First-principles data

Q: What does RPBE//rev-vdW-DF2 give for adsorbed CHC on the Al-terminated (001) surface of θ-CuAl₂ (1.46 nm² cell) (remark: not checked against measurements; the surface itself rearranges; the thin slab's top layer has slid)?
A: The adsorbate formation energy averaged over the layer, 5.5 nm⁻², with chemical potentials set by CH₄(g) and H₂(g) is 3.97 eV.

Q: What does optB88-vdW//rev-vdW-DF2 give for CH adsorbed on Hf/N-terminated HfN(100) (1.03 nm² cell) (remark: not checked against measurements; the program warned about an electronic state)?
A: The adsorbate formation energy averaged over the layer, 1.0 nm⁻², with chemical potentials set by CH₄(g) and H₂(g) is 2.08 eV, the adsorbate formation energy averaged over the layer, 5.8 nm⁻², with chemical potentials set by CH₄(g) and H₂(g) is 1.94 eV, the adsorbate formation energy averaged over the layer, 7.8 nm⁻², with chemical potentials set by CH₄(g) and H₂(g) is 1.91 eV, the adsorbate formation energy averaged over the layer, 8.8 nm⁻², with chemical potentials set by CH₄(g) and H₂(g) is 1.98 eV and the adsorbate formation energy averaged over the layer, 9.7 nm⁻², with chemical potentials set by CH₄(g) and H₂(g) is 2.10 eV.

Task: estimate the r2SCAN+rVV10//rev-vdW-DF2 result for adsorbed C₂H₅ on the (110) surface of tungsten (1.14 nm² cell).
Answer: adsorbate formation energy averaged over the layer, 0.9 nm⁻², with chemical potentials set by CH₄(g) and H₂(g) 0.28 eV, adsorbate formation energy averaged over the layer, 2.6 nm⁻², with chemical potentials set by CH₄(g) and H₂(g) 0.37 eV, adsorbate formation energy averaged over the layer, 3.5 nm⁻², with chemical potentials set by CH₄(g) and H₂(g) 0.42 eV, adsorbate formation energy averaged over the layer, 5.3 nm⁻², with chemical potentials set by CH₄(g) and H₂(g) 0.55 eV, adsorbate formation energy averaged over the layer, 6.1 nm⁻², with chemical potentials set by CH₄(g) and H₂(g) 0.75 eV and adsorbate formation energy averaged over the layer, 7.9 nm⁻², with chemical potentials set by CH₄(g) and H₂(g) 1.08 eV

Task: estimate the RPBE//rev-vdW-DF2 result for the Sc/Si-terminated ScSi(010) surface with a layer of adsorbed OH (lattice parameters c < a < b) (1.16 nm² cell) (remark: not checked against measurements; the surface itself rearranges; may be far too high, as forms that rebuild the surface were set aside).
Answer: adsorbate formation energy averaged over the layer, 14.6 nm⁻², with chemical potentials set by H₂O(g) and H₂(g) -0.90 eV and adsorbate formation energy averaged over the layer, 15.5 nm⁻², with chemical potentials set by H₂O(g) and H₂(g) -0.81 eV